Computed values

[HSE06] CoPt4Ni4 [I4/mmm], (100) surface, 11.9 Å film (remark: doubtful: it includes the strain energy of another functional's geometry): specific surface energy = 1.83 J/m²
[r2SCAN] orthorhombic ScTiN [#62], (010) slab, 9.4-Å-thick slab: specific surface energy = 2.11 J/m²
[r2SCANh] PtI2Br [C2/c] (remark: doubtful: it includes the strain energy of another functional's geometry): alloy formation enthalpy from the C2/c parent compounds PtI3 and PtBr3 = 25.78 meV per atom
[r2SCAN] monoclinic PbSnSSe [#8]: a = 7.433 angstrom, length of lattice vector b = 12.70 angstrom, cell parameter along the c axis = 7.385 angstrom
[LDA] trigonal ordered GaP0.25As0.5Sb0.25 [#156], substitutional Sn on the Sb site (site 1 of 2), sublattice concentration 1/6 (remark: doubtful: it includes the strain energy of another functional's geometry): substitutional energy = 0.44 eV
[PBEsol] orthorhombic SnSeTe [#62], (010) slab, 8.1-Å-thick slab: VBM depth below vacuum = 4.94 eV
[r2SCAN] scheelite ScVO4, substitutional Al on the vanadium site, sublattice concentration 1/8: total spin magnetic moment of the cell = 2 μ_B, maximum local spin moment = 0.328 μ_B
[PBEsol] rhombohedral Pd3AuP8 [#148], neutral interstitial B, 24-site supercell: average DOS within approximately ±0.4 eV of the Fermi level = 0.345 states/eV per atom
[GAM] hexagonal ZrCu3 [#194] (remark: doubtful: it includes the strain energy of another functional's geometry): formation enthalpy = 0.05 eV per atom
[DD-RSH-CAM] InAl4PSb4 [I-4]: calculated widest band gap in the vicinity of the Fermi level = 1.789 eV, calculated ε(lowest unoccupied) − ε(highest occupied) = 1.789 eV
[HSE12] tetragonal Rb2ZrCl4Br2 [#87], (101) slab, 11.9-Å-thick slab: VBM depth below vacuum = 7.80 eV
[r2SCAN+D3(BJ)] PdSnSe3, P substituting for Se (next to 3 Pd) in a sheet, 1 in 12: substitutional energy = 0.42 eV
[HISS] tetragonal Ag4TeO5 [#87], (001) slab, 3.9-Å-thick slab (remark: doubtful: this k-mesh is coarse for a metal): VBM depth below vacuum = 7.27 eV
[PBEsol] YFe4Ge2, (100)-cut slab, approx. thickness 7 Å, Sn instead of the outermost Ge: average DOS within approximately ±0.2 eV of the Fermi level = 0.957 states/eV per atom, degree of spin polarisation around E_F = -19.50 %, maximum local spin moment = 1.948 μ_B
[r2SCAN+SOC] tetragonal MgAuCu2 [#139], (100) slab, 3.9-Å-thick slab: average DOS within approximately ±0.2 eV of the Fermi level = 0.427 states/eV per atom
[PBEsol+DMFT] orthorhombic CuGeO3 [Pmma], Pd substituting for Ge, 25% Pd (remark: not the ground state; doubtful: the run may have ended in a false, metastable or unconverged electronic or spin state): maximum PM-phase persistent d-shell moment = 0.940 μ_B, maximum instantaneous local moment of a d shell = 1.147 μ_B